Simulation summary

| Crystal | Space group | System | Functional | Remark | Isotropic ⁹¹Zr hyperfine coupling a [MHz] |
|---|---|---|---|---|---|
| monoclinic ZrO2 | P21/c | C on O's site next to La on Zr's site, charge 0, spin 1/2, on the O site with 4 Zr at a mean 2.21 Å, about C1 symmetry, nucleus: Zr with 6 O at 2.02 to 2.39 Å and 1 C at 2.15 Å, 2.15 Å from the atom with the most spin | r2SCAN on HSE06 geometries | the isotropic part is numerically unsure by about 3 MHz; the isotropic part lacks core polarization; in a test radical the isotropic part was over 25% off the all-electron value | 10.9 |